formula, symmetry, system, theory, result
PdPtGeSi, "Pmn2₁, no. 31", -, GGA-PBEsol, lattice constant a 3.563 Å; lattice constant b 5.700 Å; lattice constant c 6.047 Å; density 10.88 g/cm³; mean distance to the nearest neighbour 2.448 Å; shortest distance between two atoms 2.417 Å
ScGe₂SbTe₅, "P3m1, no. 156", -, rVV10, lattice constant a 4.284 Å; lattice constant c 17.29 Å
Pt3Zn3Ge2, Pm, "In substituting for Zn (next to 5 Pt and 1 Zn), 1 in 12", GGA-PBEsol, lattice constant a 5.730 Å; lattice constant b 3.555 Å; lattice constant c 6.255 Å; mean distance from the doped site to its 6 nearest neighbours 2.735 Å; change in volume per atom 1.972 %
TlYbSSe, "R3m, no. 160", -, GGA-PBE, lattice constant a 4.179 Å; lattice constant c 20.76 Å; density 7.752 g/cm³; mean distance to the nearest neighbour 2.904 Å; shortest distance between two atoms 2.798 Å
ordered ScIn₀.₅Al₀.₅O₃, "R3, no. 146", -, GGA-PBEsol, lattice constant a 5.229 Å; lattice constant c 13.97 Å
Cd₂BeSSe₂, "Imm2, no. 44", -, GGA-PBE, lattice constant a 3.966 Å; lattice constant b 12.25 Å; lattice constant c 5.835 Å; density 4.965 g/cm³; mean distance to the nearest neighbour 2.349 Å; shortest distance between two atoms 2.240 Å
ordered Hf₀.₂₅Zr₀.₅Ti₀.₂₅O₂, "I-4, no. 82", -, GGA-PBE, lattice constant a 5.064 Å; lattice constant c 10.54 Å
ordered In₀.₅Ga₀.₅S₀.₁₂₅Se₀.₈₇₅, "P3m1, no. 156", "Zn atom occupying an In lattice site (ZnIn) (site 2 of 4), x_Zn = 8.33%", PBE+D3(BJ), lattice constant a 3.873 Å; lattice constant c 32.15 Å; mean distance from the doped site to its 4 nearest neighbours 2.448 Å; change in volume per atom -1.239 %
RhCo2, P-3m1, -, GGA-PBE, lattice constant a 2.606 Å; lattice constant c 6.245 Å; density 9.980 g/cm³; mean distance to the nearest neighbour 2.507 Å; shortest distance between two atoms 2.458 Å
ordered CoGe₀.₂₅Si₀.₇₅, "R3, no. 146", "Pt atom occupying a Co lattice site (PtCo) (next to 6 Co, 1 Ge and 6 Si), x_Pt = 12.5%", GGA-PBEsol, lattice constant a 6.316 Å; lattice constant c 7.843 Å; mean distance from the doped site to its 13 nearest neighbours 2.617 Å; change in volume per atom 3.972 %
ordered Ba₀.₇₅Sr₀.₂₅CoO₃, "Pm, no. 6", "Fe atom occupying a Co lattice site (FeCo) (site 1 of 4), x_Fe = 25%", GGA-PBEsol, lattice constant a 4.749 Å; lattice constant b 5.554 Å; lattice constant c 9.567 Å; mean distance from the doped site to its 6 nearest neighbours 1.854 Å; change in volume per atom 0.480 %
CuCaP, "P6₃/mmc, no. 194", "Si atom occupying a P lattice site (SiP), 1 of 8 replaced", r2SCAN meta-GGA, lattice constant a 4.009 Å; lattice constant c 8.014 Å; mean distance from the doped site to its 3 nearest neighbours 2.322 Å; change in volume per atom 1.173 %
ordered TiGa₀.₅Al₀.₅, "Cmmm, no. 65", -, GGA-PBE, lattice constant a 5.613 Å; lattice constant b 8.066 Å; lattice constant c 2.820 Å
ordered ZnS₀.₆Se₀.₂Te₀.₂, "Imm2, no. 44", -, r2SCAN meta-GGA, lattice constant a 3.967 Å; lattice constant b 3.968 Å; lattice constant c 27.73 Å; density 4.791 g/cm³; mean distance to the nearest neighbour 2.400 Å; shortest distance between two atoms 2.358 Å
NiPdGe₂, "Pmn2₁, no. 31", -, GGA-PBE, lattice constant a 3.553 Å; lattice constant b 5.629 Å; lattice constant c 6.098 Å; density 8.452 g/cm³; mean distance to the nearest neighbour 2.440 Å; shortest distance between two atoms 2.431 Å
FeTiSr₂O₆, "Fm-3m, no. 225", "Ba atom occupying a Sr lattice site (BaSr), 1 of 8 replaced", r2SCAN meta-GGA, lattice constant a 7.768 Å; mean distance from the doped site to its 12 nearest neighbours 2.785 Å; change in volume per atom 0.997 %